DFT results

r²SCAN+SOC predicts that the (101) surface of W2Mo5 (I4/mmm) (9.3 Å film) has a surface energy per unit area of 3.68 J m⁻².
SCAN+rVV10 gives Sc3Hf3MnTeSe (P-6, hexagonal) (remark: doubtful: it includes the strain energy of another functional's geometry) a formation energy from the elements of -0.66 eV per atom.
r²SCAN+rVV10 gives Hf2Pd2Te7Cl (Cm) (far pair) an electronic density of states near the Fermi level (within about 0.4 eV) of 0.373 states/eV per atom and a pair association energy (negative favors association) of -0.502 eV.
PBEsol+DMFT predicts that RhCo5Pt2 (I4/mmm, tetragonal) has a long-time d-shell moment in the paramagnet (maximum over sites) of 1.434 μB and a largest instantaneous d-shell magnetic moment of 1.829 μB.